Calculated properties

uncovered Cu(111) compared with hydroxyl-covered monoclinic ZrO2(-111), bridging OH density 4.5 nm⁻², initial uptake of dimethylbis(methylcyclopentadienyl)hafnium with no inhibitor, at 10 Pa precursor
functional: transition-state theory on optB88-vdW//r2SCAN+rVV10 (no better than guessing on published processes)
remark: r2SCAN+rVV10 missed its lab check on sticking probabilities; first steps on ideal surfaces, not a film's selectivity; the limits are for a further step that takes 1 s or no time; this approach missed its lab check on selectivity; uptake on Cu(111) may be too high
log10 uptake-rate ratio, Cu(111) over ZrO2, at 150 °C (lower bound): -9.1
log10 uptake-rate ratio, Cu(111) over ZrO2, at 250 °C (lower bound): -7.9
log10 uptake-rate ratio, Cu(111) over ZrO2, at 350 °C (lower bound): -6.6
orders of magnitude by which uptake on Cu(111) is faster than on ZrO2 at 150 °C, upper limit: -5.6
orders of magnitude by which uptake on Cu(111) is faster than on ZrO2 at 250 °C, upper limit: -5.5
orders of magnitude by which uptake on Cu(111) is faster than on ZrO2 at 350 °C, upper limit: -4.9

amine-functionalized monoclinic HfO2(001) bearing 3.8 bridging NH2 and 3.8 bridging OH groups per square nanometer, reaction O-H* + HfCl4 → O-HfCl3* + HCl at a full inhibitor layer of butanethiol (bound by BuSH + NH2* → C4H9S* + NH3; 3.8 per nm²), less one molecule per cell,, at a gas pressure of 10 Pa, in a 1.06 nm² simulation cell
functional: transition-state theory on rev-vdW-DF2//r2SCAN+rVV10
remark: not checked against measurements; no saddle was found; the products lie above the transition state; the slab has a lower form; with estimated vibrations
log10 of the net rate per site in s⁻¹ at 150 °C, ignoring competing reactions: -2.3
log10 of the net rate per site in s⁻¹ at 250 °C, ignoring competing reactions: 1.3
log10 of the net rate per site in s⁻¹ at 350 °C, ignoring competing reactions: 3.5

dimerized Ge(100)-(2×1) surface saturated with one H atom per dimer atom, reaction HfCl4 → HfCl3* + Cl*, slab cell with a surface area of 1.28 nm²
functional: rev-vdW-DF2//r2SCAN+rVV10
remark: not checked against measurements
ΔEr for forming the adsorbed products from the non-interacting reactants: 0.68 eV

clean (110) surface of tungsten, reaction SiMe2(tBu)(NMe2) → C8H20NSi* + H* (by C-H scission; SiMe2(tBu)(NMe2) = (tert-butyl)(dimethylamino)dimethylsilane), slab cell with a surface area of 1.13 nm²
functional: RPBE//r2SCAN+rVV10
remark: r2SCAN+rVV10 missed its lab check on barriers
activation barrier from the adsorbed state: 0.55 eV
ΔE‡ relative to the separated reactants: 1.35 eV

clean (111) surface of copper, reaction Rh(acac)3 → C15H20O6Rh* + H* (by C-H scission; Rh(acac)3 = tris(acetylacetonato)rhodium), slab cell with a surface area of 1.48 nm²
functional: optB88-vdW//r2SCAN+rVV10
remark: r2SCAN+rVV10 missed its lab check on barriers; a lower, reacted state exists
activation barrier from the adsorbed state: 1.02 eV

silicon (100)-(2×1) surface in which every dimer carries one NH2 group and one hydrogen atom (NH2 always on the same side of the row), bis(ethylcyclopentadienyl)ruthenium adsorbed on a full inhibitor layer of butanethiol (bound by BuSH + NH2* → C4H9S* + NH3; 3.4 per nm²), at a gas pressure of 10 Pa, in a 1.18 nm² simulation cell
functional: transition-state theory on HSE06-D3(BJ)//r2SCAN+rVV10
remark: not checked against measurements; with estimated vibrations
log10 θeq of the intact molecule at 250 °C, neglecting reactions: -8.5

a-Si2N2O (NH2: 1.7 nm⁻², OH: 3.4 nm⁻², NH: 3.4 nm⁻²), reaction Ru(dmbd)(CO)3 → Ru(dmbd)(CO)2* + CO (Ru(dmbd)(CO)3 = tricarbonyl(2,3-dimethylbutadiene)ruthenium), at a gas pressure of 10 Pa, in a 1.18 nm² simulation cell
functional: transition-state theory on rev-vdW-DF2//r2SCAN+rVV10
remark: this method missed its lab check on sticking probabilities; its edge-sharing tetrahedra may be unusually reactive; one patch of a glass that a learned potential made; the slab has a lower form
log10 of the net rate per site in s⁻¹ at 150 °C, ignoring competing reactions: -13.8
log10 of the net rate per site in s⁻¹ at 250 °C, ignoring competing reactions: -11.5
log10 of the net rate per site in s⁻¹ at 350 °C, ignoring competing reactions: -9.9
log10 of the net rate per site in s⁻¹ at 450 °C, ignoring competing reactions: -8.7

amorphous Si3N4 with 4.3 NH2 and 4.3 NH per nm², reaction N-H* + MoCp2H2 → N-MoH(C5H5)2* + H2 (MoCp2H2 = bis(cyclopentadienyl)dihydridomolybdenum) at a full inhibitor layer of acetic acid (bound by AcOH + NH2* → C2H3O2* + NH3; 4.3 per nm²), less one molecule per cell,, 1.16 nm² cell
functional: rev-vdW-DF2//r2SCAN+rVV10
remark: not checked against measurements; a structure isn't fully relaxed; from a constrained structure, not a true saddle; its edge-sharing tetrahedra may be unusually reactive; one patch of a glass that a learned potential made; the slab has a lower form
ΔE‡ relative to the separated reactants: 2.60 eV
activation barrier from the adsorbed state: 3.36 eV
TS energy on the inhibited surface relative to that on the uninhibited surface, each at its best site: 0.78 eV